First-principles data

Within r²SCAN, tetragonal PbTiO3 (+1.5% shear, axes [110] and [001]) is found to have a hole mass (harmonic mean over directions) of 0.541 m_e, an energy relative to the unstrained cell of 0.481 meV/atom and a shear stress of 0.775 GPa.
Pd6Si (P4/mmm) (at 2 GPa) was studied in r²SCAN, where its density of states within about 0.2 eV of the Fermi level equals 0.483 states/eV per atom.